DFT results

CaGe2P2 [R-3m, #166] was studied in r²SCAN, where its density equals 3.96 g/cm³, its energy above competing phases equals 98 meV/atom, its cohesive energy equals 3.81 eV/atom and its states at Fermi level equals 0.07 per eV per atom. Within r²SCAN, WRu4Al3 [Im-3m] is found to have a density of 10.15 g/cm³, an energy above competing phases of 46 meV/atom, a cohesive energy of 6.11 eV/atom and a states at Fermi level of 0.51 per eV per atom.